Computed values

Task: estimate the PBEsol (partly with r2SCAN force constants) + T-matrix and Boltzmann transport result for a Cl(C) center in 3C-SiC (net charge: +2, unpaired electrons: 1, free-carrier scattering omitted) (remark: the same calculation in r2SCAN missed its lab check on dopants that give free carriers; the defect's scattering is probably a little low; leaves out scattering by the defect's spin or reorientation; may not be converged in the phonon mesh; from a small supercell, whose images affect the defect strongly).
Answer: defect concentration giving ΔκL/κL,0 = −10% at 300 K 3.9e+18 per cm³ and defect concentration giving ΔκL/κL,0 = −50% at 300 K 8e+19 per cm³

Q: What does PBEsol (partly with r2SCAN force constants) + T-matrix and Boltzmann transport give for an Ir(Ga) center in ZB GaAs (uncharged) (remark: the same calculation in r2SCAN missed its lab check; rough, as its electronic state depends on the k-points; the force constants are rough; sensitive to a small gap between the defect's levels)?
A: The defect concentration giving ΔκL/κL,0 = −10% at 300 K is 2.3e+18 per cm³ and the defect concentration giving ΔκL/κL,0 = −50% at 300 K is 4.6e+19 per cm³.

Q: What does r2SCAN + T-matrix and Boltzmann transport give for an Au(i) center in β-Si3N4 (charge state +1, free-carrier scattering neglected, directionally averaged) (remark: this method missed its lab check on dopants that give free carriers; the defect's scattering is probably a little low; this method makes the pure crystal's conductivity far too high; a defect's relative effect may be much too large)?
A: The defect concentration giving ΔκL/κL,0 = −10% at 300 K is 5.8e+18 per cm³ and the defect concentration giving ΔκL/κL,0 = −50% at 300 K is 1.5e+20 per cm³.

Task: estimate the PBEsol (partly with r2SCAN force constants) + T-matrix and Boltzmann transport result for P on In's site in ZnInGaO4 (R3m) (ordered model, charge +2, no free-carrier scattering, averaged over directions) (remark: the same calculation in r2SCAN missed its lab check on dopants that give free carriers; the defect's scattering is probably a little low; the real, disordered material conducts heat much less well).
Answer: defect concentration giving ΔκL/κL,0 = −10% at 300 K 3.8e+19 per cm³ and defect concentration giving ΔκL/κL,0 = −50% at 300 K 7.3e+20 per cm³